We ran GGA-PBEsol on WAs2 (P6222, no. 180) (remark: without LO-TO splitting) and found that its highest-frequency Γ mode without LO–TO splitting is 237 cm⁻¹.

We ran LDA on TiRb4Se4 (P-43m, no. 215) (remark: without LO-TO splitting) and found that its highest-frequency Γ mode without LO–TO splitting is 341 cm⁻¹.

When α-AlNaO2 (uniaxially strained by -1% along [1-100]) is calculated with GGA-PBE (remark: without LO-TO splitting), the highest-frequency Γ mode without LO–TO splitting is 656 cm⁻¹.

We ran PET-OMat-S (machine-learned potential) on Cu3Ni3Sb2 (Pmm2, no. 25) (remark: without LO-TO splitting) and found that its highest-frequency Γ mode without LO–TO splitting is 228 cm⁻¹.

We ran PET-OMat-S (machine-learned potential) on ordered W0.25Mo0.75 (P2/m, no. 10) (remark: without LO-TO splitting) and found that its highest-frequency Γ mode without LO–TO splitting is 250 cm⁻¹.

We ran r²SCAN on Al2Pt (I4/mmm, no. 139) (-1% (001) biaxial strain) (remark: without LO-TO splitting) and found that its highest-frequency Γ mode without LO–TO splitting is 441 cm⁻¹.

We ran GGA-PBEsol on Hf2N2S (P-3m1) (remark: without LO-TO splitting) and found that its highest-frequency Γ mode without LO–TO splitting is 627 cm⁻¹.

We ran PET-OMAD-S (machine-learned potential) on CoN (F-43m) (-3.6% uniaxial strain along [111]) (remark: without LO-TO splitting) and found that its highest-frequency Γ mode without LO–TO splitting is 643 cm⁻¹.

When B3 BeS (uniaxially strained by -2% along [001]) is calculated with r²SCAN (remark: without LO-TO splitting), the highest-frequency Γ mode without LO–TO splitting is 572 cm⁻¹.

When ordered PbHgS0.5Se1.5 (Pm, no. 6) is calculated with PET-OMat-S (machine-learned potential) (remark: without LO-TO splitting), the highest-frequency Γ mode without LO–TO splitting is 199 cm⁻¹.

When ordered Sc0.8Ga0.2N (C2/m, no. 12) is calculated with PET-MAD-S 1.6 (machine-learned potential) (remark: without LO-TO splitting), the highest-frequency Γ mode without LO–TO splitting is 632 cm⁻¹.

We ran LDA on Al2Zn2Na (I4/mmm, no. 139) (remark: without LO-TO splitting) and found that its highest-frequency Γ mode without LO–TO splitting is 373 cm⁻¹.

We ran PET-OMAD-S (machine-learned potential) on Nb3HfN4 (P-6m2, no. 187) (remark: without LO-TO splitting) and found that its highest-frequency Γ mode without LO–TO splitting is 638 cm⁻¹.

When GaCaGeH (P3m1, no. 156) is calculated with PBE+D3 (remark: without LO-TO splitting), the highest-frequency Γ mode without LO–TO splitting is 1205 cm⁻¹.

We ran rSCAN on a freestanding sheet of PbI2 (remark: without LO-TO splitting) and found that its highest-frequency Γ mode without LO–TO splitting is 120 cm⁻¹.

When a freestanding sheet of VSe2 (strained +1% along both in-plane axes) is calculated with SevenNet-0 (machine-learned potential) (remark: without LO-TO splitting), the highest-frequency Γ mode without LO–TO splitting is 274 cm⁻¹.